orthorhombic Mg4La2PtAg (010) surface (Amm2), 4.4 Å thick film by HSE06 (remark: doubtful: it includes the strain energy of another functional's geometry) -> E_surf 0.90 J/m²
ScInAl2N4 (C2/m), Pb substituting for Al, 1 in 8 by HSE06 (remark: doubtful: a hybrid seldom loses a moment, so this one has probably kept a false state from its start) -> calculated largest Eg near the Fermi energy 2.267 eV, calculated electronic gap between occupied and empty levels 0.000 eV, net spin magnetic moment per cell 0.000 μ_B, maximum atom-resolved spin moment 0.000 μ_B
tetragonal Ba3Ti2O6 (101) surface (I4/mmm), 3.9 Å thick film by HSE06 -> electronic DOS in a window of about ±0.2 eV centered on the Fermi energy 0.583 states/eV per atom
tetragonal Ta6WMo (100) surface (I4/mmm), 4.6 Å thick film by r2SCAN -> calculated VBM–CBM gap 0.00 eV
Cs4KCuO2Se (P4/mmm), I substituting for Se, 1 in 4 by PBEsol+D3(BJ) (remark: doubtful: the moment doesn't fit the electron count, so bands are partly filled on this k-mesh) -> calculated largest Eg near the Fermi energy 0.437 eV, calculated electronic gap between occupied and empty levels 0.000 eV
MgSnP, thin (100)-oriented layer, ~9 Å thick, indexed on the ordered crystal's axes by PBEsol (remark: doubtful) -> electronic DOS in a window of about ±0.2 eV centered on the Fermi energy 0.299 states/eV per atom
tetragonal ZnSnBi2 (I-42d), In_Sn defect, 1 out of 8 by PBEsol -> electronic DOS in a window of about ±0.4 eV centered on the Fermi energy 0.185 states/eV per atom
TiRu2Ge (Fm-3m), (110) surface, 8.5 Å film by r2SCAN -> electronic DOS in a window of about ±0.2 eV centered on the Fermi energy 0.472 states/eV per atom
tetragonal Mg7Sc (I4/mmm), Sc_Mg× defect (next to 10 Mg and 2 Sc), cell size N_atoms = 72 by r2SCAN -> electronic DOS in a window of about ±0.4 eV centered on the Fermi energy 0.538 states/eV per atom
NaAlF4 (Cmcm), (110) surface, 10.6 Å film by vdW-DF2 -> calculated VBM–CBM gap 5.95 eV
rhombohedral Co5Cu2 (11-20) surface (R-3m), 3.7 Å thick film by PBEsol -> E_surf 2.62 J/m²
BiSO3F (P21/m), (010) surface, 3.5 Å film by r2SCAN -> E_surf 0.38 J/m²
tetragonal Ni6InGa (P4/mmm) by BEEF-vdW -> total magnetic moment per atom 0.18 μ_B/atom
PdNi5 (P-62m) by MEAM (force field) -> Voigt–Reuss–Hill shear modulus 80.78 GPa, Young's modulus (Voigt–Reuss–Hill average) 211.7 GPa, elastic constant C11 312.4 GPa, elastic constant C12 149.3 GPa, elastic constant C13 104.8 GPa, elastic constant C33 335.2 GPa
orthorhombic CaCu2As2 (Cmme), Ag_Cu defect (5-fold site), 1 out of 12 by HSE06 -> electronic DOS in a window of about ±0.4 eV centered on the Fermi energy 0.199 states/eV per atom
tetragonal Si7C (100) surface (I-42m), 12.9 Å thick film by TASK -> E_vac − E_CBM 4.51 eV
VWFe2, (110) film, about 8 Å thick, with Ru for the outermost Fe by r2SCAN -> calculated VBM–CBM gap 0.00 eV
tetragonal NbCo4Al5 (110) surface (P4/mmm), 8.0 Å thick film by r2SCAN -> vacuum work function 4.69 eV
monoclinic FrAsSe3 (100) surface (P2_1), 19.8 Å thick film by rMS-RPBEl (remark: doubtful: it includes the strain energy of another functional's geometry) -> E_surf 0.19 J/m²
rhombohedral PtNiF2 (R-3m) by HSE06 -> total magnetic moment per atom 0.58 μ_B/atom
Hf4RhPd (Cmmm) by r2SCAN -> cell volume per atom 18.9 Å3/atom
monoclinic Ta10W (001) surface (C2/m), 12.3 Å thick film by BEEF-vdW (remark: doubtful: it includes the strain energy of another functional's geometry) -> E_surf 2.93 J/m²
rhombohedral BiInMn2O6 (R3), Mg_Mn defect (site 1 of 2), 1 out of 8 by PBEsol -> calculated electronic gap between occupied and empty levels 0.000 eV
rhombohedral Na2ZrTeO6 (R-3) by PBEsol -> bulk modulus B 139 GPa
monoclinic BaAuBiSe3 (010) surface (P2_1/m), 8.5 Å thick film by r2SCAN (remark: doubtful: the cells may differ in a second way, such as a distortion that only some of them made, so their differences needn't come from the stated change) -> ionisation energy 5.81 eV
tetragonal Zr4FeCo (I422), V_Zr× defect, cell size N_atoms = 24 by r2SCAN -> average outward displacement of the defect's nearest neighbors 0.053 angstrom, maximum change in position of a host atom 0.258 angstrom
tetragonal Ca2Pt4AgGa3 (P-4m2) by optB88-vdW -> electronic DOS in a window of about ±0.4 eV centered on the Fermi energy 0.364 states/eV per atom
tetragonal Ag9Zn2Ga (P4/mmm), Cd_Zn defect, 1 out of 4 by HSE06 -> electronic DOS in a window of about ±0.4 eV centered on the Fermi energy 0.251 states/eV per atom
Heusler HfCu2Al, Zn_Cu defect, 1 out of 16 by SOGGA -> electronic DOS in a window of about ±0.4 eV centered on the Fermi energy 0.307 states/eV per atom
tetragonal Ta2WMo (110) surface (P4/mmm), 6.8 Å thick film by r2SCAN -> E_surf 3.05 J/m²
orthorhombic Rb2GeClBr3 (Immm) by HSE06 -> average electron effective mass 0.19 m₀
trigonal MgYAlGe2 (11-20) surface (P3m1), 8.5 Å thick film by LDA -> E_vac − E_CBM 3.89 eV